DFT results

Within RPBE, a (101̄0) slab of InP (approximately 10 Å thick) is found to have a computed energy gap of 0.00 eV.

CrB-type YGe [Cmcm] was studied in DFT-r2SCAN (remark: doubtful: it includes the strain energy of another functional's geometry), where its formation energy per atom equals -1.00 eV/atom.

CoNiB [Fmmm] was studied in DFT-PBEsol, where its density of electronic states g(E) within roughly 0.4 eV on either side of the Fermi level equals 0.942 states/eV per atom, its spin polarisation in the vicinity of the Fermi level equals -18.87 % and its largest on-site spin moment equals 0.625 μB.

Ba4BiSb [I4mm] was studied in DFT-PBE, where its density of electronic states g(E) within roughly 0.2 eV on either side of the Fermi level equals 0.628 states/eV per atom.

Within revPBE, the (110) surface of Zn₂SO [P4/mmm] (9.5 Å thick) is found to have a surface energy of -0.14 J m⁻².

Within rSCAN, In₄Ga₂AsP₂Sb₃ [P1] (remark: doubtful: it includes the strain energy of another functional's geometry) is found to have a ΔE_mix vs. C2 In₄Ga₂P₃Sb₃ and C2 In₄Ga₂As₃Sb₃ of -0.393 meV per atom.

ordered In₀.₅Al₀.₅N [P3m1] (at a (0001) biaxial strain of +1.5%, indices referred to the ordered structure's axes) was studied in DFT-PBEsol, where its computed largest energy gap near the Fermi level equals 0.846 eV and its computed highest occupied to lowest unoccupied eigenvalue gap equals 0.846 eV. When In0.5Al0.5N (alloy, wurtzite, P63mc) is measured, the optical gap is 2.56 eV (film, sputtered on sapphire, degenerate n-type 10^20-10^21 cm-3, Burstein-Moss shifted).

Within DFT-PBE, the (112̄0) surface of BaSnF₆ [R3̄] (11.4 Å thick) is found to have an average nearest-neighbor distance of 2.090 angstrom, a distance between the top and bottom atomic planes of the slab of 10.46 angstrom and a min. internuclear distance of 1.978 angstrom.

ordered Pb₂Hf₀.₅Zr₀.₅SnO₆ [Amm2] was studied in DFT-PBE, where its computed energy gap equals 2.37 eV.

Within rev-vdW-DF2, an ultrathin sheet of ordered W₀.₅Mo₀.₅Te₂ [Pmn2₁] (2L) is found to have a work function Φ of 4.63 eV.

Within LAK, a neutral N vacancy (next to 2 Ge and 2 Si) in Ge2SiN4 [Imma] (28-atom cell, from the pure elements) (remark: doubtful: it includes the strain energy of another functional's geometry) is found to have a defect formation enthalpy ΔH_f of 3.61 eV.

Within DFT-HSE06, the (001) surface of NiNbO₄ [P2/c] (5.0 Å thick) (remark: doubtful: this k-mesh is coarse for a metal) is found to have an electron affinity of 6.09 eV.